DFT results

LaNiSi in I41md / r2SCAN / Si 3p orbital occupancy per atom 3.1 / occupied Si 3p band center relative to the Fermi level -2.40 eV
C6 F2 N10 O10 in P2₁/c / r²SCAN+rVV10 / C 2p orbital occupancy per atom 2.3 / occupied C 2p band centre relative to the VBM -6.39 eV / O 2p orbital occupancy per atom 4.2 / occupied O 2p band centre relative to the VBM -3.56 eV / N 2p orbital occupancy per atom 2.7 / occupied N 2p band centre relative to the VBM -5.05 eV
Rh4Cu5 in I4/mmm / r2SCAN / Rh 4d orbital occupancy per atom 8.4 / occupied Rh 4d band center relative to the Fermi level -2.71 eV / Cu 3d orbital occupancy per atom 9.7 / occupied Cu 3d band center relative to the Fermi level -2.74 eV
Ag4 Au1 Ga3 in I4/mmm / r2SCAN / Ga 4p orbital occupancy per atom 2.4 / occupied Ga 4p band center relative to the Fermi level -3.80 eV